{"formula": "bare Mo(110) vs. AlN(0001) with every outermost Al atom capped, NH2:NH3 = 3:1", "case": "initial uptake of MoO2Cl2 after the inhibitor aniline (100 Pa; a full layer wherever it stays), partial pressure of the precursor: 10 Pa", "xc": "transition-state theory on rev-vdW-DF2//r2SCAN+rVV10 (no better than guessing on published processes)", "remark": "this method missed its lab check on sticking probabilities; first steps on ideal surfaces, not a film's selectivity; the limits are for a further step that takes 1 s or no time; this approach missed its lab check on selectivity; uptake on AlN is rough; uptake on Mo(110) may be too high", "lower limit of log_10[R_uptake(Mo(110))/R_uptake(AlN)] at 250 °C": -8.1, "lower limit of log_10[R_uptake(Mo(110))/R_uptake(AlN)] at 400 °C": -6.1, "lower limit of log_10[R_uptake(Mo(110))/R_uptake(AlN)] at 550 °C": -4.9, "log10(uptake rate on Mo(110) / uptake rate on AlN) at 250 °C, upper limit": 5.1, "log10(uptake rate on Mo(110) / uptake rate on AlN) at 400 °C, upper limit": 4.1, "log10(uptake rate on Mo(110) / uptake rate on AlN) at 550 °C, upper limit": 3.5}